Computed values

formula; case; method; remark; Ni-C distance (breaking bond) [Å]; Ni-C Mayer bond order (breaking bond); H-O distance (breaking bond) [Å]; H-O Mayer bond order (breaking bond); length of the developing nickel–oxygen bond [Å]; Mayer bond order of the forming Ni-O bond
transition state of the gas-phase protolysis Ni(CH2CHCH2)Cp + CH3C(O)OH → Ni(CH3C(O)O)Cp + CH3CHCH2; on the singlet surface; ωB97X-D3(BJ); spin-contaminated; 2.04; 0.86; 1.22; 0.44; 1.97; 0.44